2H-niobium disulphide, under biaxial strain of -1.2% in the (0001) plane by HSE06+D3(BJ) -> lowest zone-centre optic mode frequency (negative when imaginary) 45.11 cm^-1
zinc-blende ZnS (F-43m, No. 216), (110)-plane biaxial strain: +1.6%, cell clamped out of plane by r2SCAN -> lowest zone-centre optic mode frequency (negative when imaginary) 254.9 cm^-1
NaBO2 (I-42d) by PBEsol -> lowest zone-centre optic mode frequency (negative when imaginary) 157.6 cm^-1, mean phonon thermal conductivity κph at a temperature of 300 K 10.08 W/mK, κ_lat ⊥ c at 300 K 10.47 W/mK, lattice contribution to the c-axis thermal conductivity at 300 K 9.305 W/mK, average lattice thermal conductivity of the isotopically pure crystal at 300 K 10.13 W/mK, ⟨ε∞⟩ 2.808
Pb3SeSnTe3 (P4/mmm, No. 123), (001)-plane biaxial strain: +3%, cell clamped out of plane by GAM -> lowest zone-centre optic mode frequency (negative when imaginary) -82.14 cm^-1